| Compound | System | Method | Remark | Adsorbate-induced vacuum level shift relative to the adsorbate-free surface [eV] |
|---|---|---|---|---|
| amorphous InGaZnO4 surface with OH at an areal density of 6.9 nm⁻² | reacted Zr(NMe2)4 (turned into C8H25N4Zr (with H from the slab, on Ga and O)), adsorbed at a surface density of 0.86 × 10¹⁴ per cm² | r2SCAN on r2SCAN+rVV10 geometries | one small patch, and a learned potential made the glass; the surface is metastable, as it has a lower form; other products may be lower | -0.56 |
| bare Si(100), with buckled dimers (p(2×2)) | intact adsorbed tBuNH2, coverage 0.85 per nm² | r2SCAN on r2SCAN+rVV10 geometries | - | -1.16 |
| NH2- and NH-covered beta-phase Si3N4(0001) (6.0 and 6.0 per nm², respectively) | adsorbed product of the step N-H* + N-SiH(NMe2)2* → (N)2SiH(NMe2)* + HNMe2 (earlier: SiH(NMe2)3 binds at N-H and loses NMe2 as HNMe2), adsorbed at a surface density of 0.67 × 10¹⁴ per cm² | r2SCAN on r2SCAN+rVV10 geometries | the product may have lower forms | 0.13 |
| amorphous Al2O3 with 7.2 OH per nm² | intact adsorbed iPrOH, coverage 0.90 per nm² | r2SCAN on r2SCAN+rVV10 geometries | one small patch, and a learned potential made the glass; the surface is metastable, as it has a lower form | -0.75 |
| aminated m-HfO2(001) surface with bridging NH2 and bridging OH coverages of 3.8 and 3.8 nm⁻², respectively | intact adsorbed aniline, adsorbed at a surface density of 0.95 × 10¹⁴ per cm² | r2SCAN on r2SCAN+rVV10 geometries | the surface is metastable, as it has a lower form | -0.32 |
| dried amorphous SiO2, with strained, exposed Si and 1.4 free OH per nm² | reacted trisilylamine (split into H6NSi2 (on Si) and SiH3 (on O)), coverage 0.69 per nm² | r2SCAN on r2SCAN+rVV10 geometries | one small patch, and a learned potential made the glass; the surface is metastable, as it has a lower form; other products may be lower | -0.19 |
| hydroxylated monoclinic ZrO2(-111), with 4.5 bridging OH per nm² | reacted BuPO3H2 (split into C4H10O3P (on Zr) and H (on O)), coverage 0.75 per nm² | r2SCAN on r2SCAN+rVV10 geometries | other products may be lower | -0.13 |
| bare Ge(100), with buckled dimers (p(2×2)) | reacted AlMe3 (split into C2H6Al (on Ge) and CH3 (on Ge)), coverage 0.78 per nm² | r2SCAN on r2SCAN+rVV10 geometries | other products may be lower | -0.39 |
| 4H-SiC(0001), with one OH on each top Si atom | intact adsorbed HfBr4, coverage 1.02 per nm² | r2SCAN on r2SCAN+rVV10 geometries | an idealized termination | 1.97 |
| clean MgO(100) surface | intact adsorbed H2O, adsorbed at a surface density of 0.71 × 10¹⁴ per cm² | r2SCAN on r2SCAN+rVV10 geometries | - | 0.07 |
| bare AlN(10-10) | intact adsorbed RuCp2, coverage 1.08 per nm² | r2SCAN on r2SCAN+rVV10 geometries | partly dissociated, with a bond stretched by over 18% | -1.15 |
| hydroxylated w-ZnO(0001) with a bridging OH coverage of 5.6 nm⁻² | adsorbed product of the step O-H* + Zr(NMe2)4 → O-Zr(NMe2)3* + HNMe2, adsorbed at a surface density of 0.92 × 10¹⁴ per cm² | r2SCAN on r2SCAN+rVV10 geometries | the slab has an unscreened polarization field; the product may have lower forms | 0.94 |
| hydroxylated (0001) slab of hexagonal La2O3 (OH coverage: 10.0 nm⁻²) | adsorbed product of the step O-H* + O-Hf(NEtMe)3* → (O)2Hf(NEtMe)2* + HNEtMe (earlier: Hf(NEtMe)4 binds at O-H and loses NEtMe as HNEtMe), adsorbed at a surface density of 0.83 × 10¹⁴ per cm² | r2SCAN on r2SCAN+rVV10 geometries | one of several forms of this termination; the surface is metastable, as it has a lower form; the product may have lower forms | 0.67 |